DFT results

- Sn<sub>2</sub>GeSi<sub>2</sub> (space group C2/m): r2SCAN meta-GGA D(E) averaged from about 0.2 eV below to about 0.2 eV above E<sub>F</sub> 0.024 states/eV per atom, Hill-averaged shear modulus G<sub>H</sub> 43.21 GPa, VRH Young's modulus 106.0 GPa, Poisson's ratio (Voigt–Reuss–Hill average) 0.226, Vickers hardness H<sub>V</sub> from an empirical formula 6.524 GPa, speed of sound (longitudinal, polycrystalline) 5.111 km s⁻¹
- intermetallic TiV<sub>5</sub> (space group Cmmm): DFT (PBEsol) D(E) averaged from about 0.2 eV below to about 0.2 eV above E<sub>F</sub> 1.717 states/eV per atom